First-principles data

crystal; symmetry; case; method; remark; result
hexagonal close-packed Tc; -; -; DFT-r2SCAN; -; "density of states within about 0.2 eV of the Fermi level 0.922 states/eV per atom; mean Fermi velocity 5.372 10⁵ m/s"
Cu2ZrP2; P-3m1; (0001) surface, 18.2 Å film; vdW-DF-C09; -; density of states within about 0.2 eV of the Fermi level 0.163 states/eV per atom
MgAl; Fd-3m; -; DFT-PBEsol; doubtful; density of states within about 0.2 eV of the Fermi level 0.503 states/eV per atom
half-Heusler MnPtSb; -; (110)-oriented surface, 11.0 Å thick; BLYP; -; "density of states within about 0.2 eV of the Fermi level 0.377 states/eV per atom; spin polarisation near the Fermi level 53.88 %; largest spin moment on one atom 4.058 μB"
Cu5Al; P2/m; -; DFT-PBE; -; density of states within about 0.2 eV of the Fermi level 0.323 states/eV per atom
InN; -; (110) film, about 8 Å thick, with Ga for the outermost In; PBE+D3(BJ); -; density of states within about 0.2 eV of the Fermi level 0.287 states/eV per atom
ScIn3; -; (111) surface slab, approximately 13 Å thick, with Ga on the outermost In sites; DFT-PBEsol; -; density of states within about 0.2 eV of the Fermi level 0.484 states/eV per atom
ε-Fe; -; (0001)-oriented surface, 3.8 Å thick; DFT (LDA); doubtful; density of states within about 0.2 eV of the Fermi level 1.855 states/eV per atom